Calculated properties

Within r²SCAN+rVV10, the etch step (*Ge)2(*GeH)GeH + HF(g) + NH3(g) → (*Ge)2(*GeH)GeF + H2(g) + NH3(g) (HF replacing H, with NH3 as the proton's relay) on Ge(100)-(2×1), with one H on each dimer atom (1.28 nm² cell) is found to have a final-state length of the newly formed Ge–F bond of 1.77 Å.